DFT results

According to LDA, monoclinic ordered TiGe0.4Si0.6 (space group P2/m) has a density of states within about 0.2 eV of the Fermi level of 0.578 states/eV per atom. According to GGA-PBEsol, hexagonal Sc4InSnC2 (space group P-6m2) (on the lattice of Ti4InSnC2) has a density of states within about 0.2 eV of the Fermi level of 0.459 states/eV per atom, a shear modulus (Hill average) of 85.91 GPa, a Young's modulus (Hill average) of 226.5 GPa, an elastic constant C11 of 302.0 GPa, an elastic constant C12 of 165.4 GPa and an elastic constant C13 of 141.3 GPa. At the PBEsol+SOC level, Hf2Pt6C (space group Fm-3m) (on the lattice of Hf2Rh6C) shows a density of states within about 0.2 eV of the Fermi level of 0.706 states/eV per atom. At the GGA-PBEsol level, orthorhombic IrCuZn6 (space group Pmm2) shows a density of states within about 0.2 eV of the Fermi level of 0.293 states/eV per atom, a shear modulus (Hill average) of 52.86 GPa, a Young's modulus (Hill average) of 140.5 GPa, a Poisson's ratio (Hill average) of 0.329, a longitudinal speed of sound in a polycrystal of 4.525 km/s and a transverse speed of sound in a polycrystal of 2.284 km/s. At the r²SCAN level, Mo4CoRh (space group F-43m) shows a density of states within about 0.2 eV of the Fermi level of 0.690 states/eV per atom, a spin polarisation near the Fermi level of 3.88 %, a shear modulus (Hill average) of 85.53 GPa, a Young's modulus (Hill average) of 226.6 GPa, an elastic constant C11 of 311.0 GPa and an elastic constant C12 of 167.9 GPa. At the HSE06+D3(BJ) level, HfTiSSe2Te (space group Pm) (remark: doubtful: the cell's symmetry or starting geometry may have kept it from a lower structure) shows a density of states within about 0.2 eV of the Fermi level of 0.042 states/eV per atom. According to HSE, theta-Al2Cu (space group I4/mcm) (+1.2% biaxial strain in the (100) plane) has a density of states within about 0.2 eV of the Fermi level of 0.292 states/eV per atom, an energy relative to the unstrained cell of 2.841 meV/atom and a mean in-plane stress, positive in tension of 2.326 GPa. At the GGA-PBEsol level, tetragonal TaCo3 (space group I4/mmm) shows a density of states within about 0.2 eV of the Fermi level of 1.101 states/eV per atom, a mean Fermi velocity of 2.419 10⁵ m/s, a spin polarisation near the Fermi level of -30.72 % and a largest spin moment on one atom of 0.877 μB. According to PBEsol+SOC, tetragonal Sc2MnCdC (space group P4/mmm) (on the lattice of Sc2MnAuC) (remark: doubtful) has a density of states within about 0.2 eV of the Fermi level of 0.654 states/eV per atom. According to r2SCAN+D3(BJ), trigonal tantalum dioxide (space group P-3m1) has a density of states within about 0.2 eV of the Fermi level of 0.704 states/eV per atom and a mean Fermi velocity of 3.099 10⁵ m/s. At the LDA level, orthorhombic Mo3NbCN3 (space group Amm2) (on the lattice of Zr3NbCN3) shows a density of states within about 0.2 eV of the Fermi level of 0.741 states/eV per atom. At the GGA-PBEsol level, tetragonal Ta4W (space group I4/m) shows a density of states within about 0.2 eV of the Fermi level of 1.052 states/eV per atom. According to TPSS, tetragonal oxygen (space group I4/mmm) (at 6 GPa) has a density of states within about 0.2 eV of the Fermi level of 0.352 states/eV per atom and a mean Fermi velocity of 6.028 10⁵ m/s. According to revTPSS, trigonal BaYCu2Ge2 (space group P-3m1) has a density of states within about 0.2 eV of the Fermi level of 0.413 states/eV per atom. According to LDA, Y2Ni2In (space group Immm) has a density of states within about 0.2 eV of the Fermi level of 0.755 states/eV per atom. At the rSCAN level, tetragonal Ga5N3As2 (space group I4/mmm) shows a density of states within about 0.2 eV of the Fermi level of 0.311 states/eV per atom.